DFT results

beta-Ga2O3 (C2/m), Li on Ga's site next to Zn on Ga's site, charge 0, spin 1/2, on the Ga site with 4 O at a mean 1.84 Å and the Ga site with 4 O at a mean 1.84 Å, about C1 symmetry, nucleus: Li with 4 O at 1.85 to 2.11 Å, part of the defect, 1.93 Å from the atom with the most spin; r2SCAN on HSE06 geometries; ⁷Li isotropic hyperfine coupling constant: -2.88 MHz; lithium-7 axial hyperfine parameter (A∥ − a$_{iso}$)/2: 2.19 MHz; ⁷Li quadrupolar coupling constant C$_{Q}$: 0.27 MHz; site spin magnetisation (Voronoi-cell integration): -0.003 electrons
wurtzite GaN (P6$_{3}$mc), Li atom occupying a Ga lattice site paired with Be at an interstitial site, charge +1, spin 1/2, about Cs symmetry, nucleus: Li with 4 N at 1.91 to 1.98 Å, 1 Be at 1.93 Å and 3 Ga at 2.28 to 2.40 Å, part of the defect, 1.93 Å from the atom with the most spin; PBEsol on HSE06 geometries; ⁷Li isotropic hyperfine coupling constant: 6.82 MHz; lithium-7 axial hyperfine parameter (A∥ − a$_{iso}$)/2: 2.57 MHz; ⁷Li quadrupolar coupling constant C$_{Q}$: -0.14 MHz; site spin magnetisation (Voronoi-cell integration): 0.020 electrons
wurtzite ZnO (P6$_{3}$mc), Ag atom occupying a Zn lattice site paired with a Li atom occupying a Zn lattice site, charge 0, spin 1, about Cs symmetry, nucleus: Li with 4 O at 1.94 to 2.05 Å, part of the defect, 3.36 Å from the atom with the most spin; r2SCAN on HSE06 geometries; ⁷Li isotropic hyperfine coupling constant: -0.74 MHz; lithium-7 axial hyperfine parameter (A∥ − a$_{iso}$)/2: 0.79 MHz; ⁷Li quadrupolar coupling constant C$_{Q}$: -0.10 MHz; site spin magnetisation (Voronoi-cell integration): -0.001 electrons
monoclinic HfO$_{2}$, In atom occupying a Hf lattice site paired with Li at an interstitial site, charge +1, spin 1/2, about C1 symmetry, nucleus: Li with 5 O at 1.84 to 2.13 Å, 1 In at 2.36 Å and 1 Hf at 2.62 Å, part of the defect, 6.38 Å from the atom with the most spin; r2SCAN on HSE06 geometries; ⁷Li isotropic hyperfine coupling constant: -0.19 MHz; lithium-7 axial hyperfine parameter (A∥ − a$_{iso}$)/2: 0.28 MHz; ⁷Li quadrupolar coupling constant C$_{Q}$: -0.27 MHz; site spin magnetisation (Voronoi-cell integration): 0.000 electrons
diamond (C), substitutional Li, charge 0, spin 3/2, about C3v symmetry, nucleus: Li with 4 C at 1.74 to 1.78 Å, part of the defect, 1.74 Å from the atom with the most spin; DD-PBE0 on HSE06 geometries; ⁷Li isotropic hyperfine coupling constant: -4.97 MHz; lithium-7 axial hyperfine parameter (A∥ − a$_{iso}$)/2: 0.60 MHz; ⁷Li quadrupolar coupling constant C$_{Q}$: 0.00 MHz; site spin magnetisation (Voronoi-cell integration): 0.313 electrons